DFT results

Task: estimate the DFT (PBEsol) result for CdAg$_{2}$ [Cmcm].
Answer: λ⟨ω²⟩ 31 meV² and Allen–Dynes logarithmic average frequency 10.2 meV

Q: What does DFT (PBEsol) give for SnThPo [I4/mmm]?
A: The λ⟨ω²⟩ is 20 meV² and the Allen–Dynes logarithmic average frequency is 10.9 meV.

Task: estimate the DFT (PBEsol) result for CaGeH [R-3m].
Answer: λ⟨ω²⟩ 1043 meV² and Allen–Dynes logarithmic average frequency 29.5 meV

Task: estimate the DFT (PBEsol) result for GaMg$_{6}$Li [Amm2].
Answer: λ⟨ω²⟩ 142 meV² and Allen–Dynes logarithmic average frequency 15.1 meV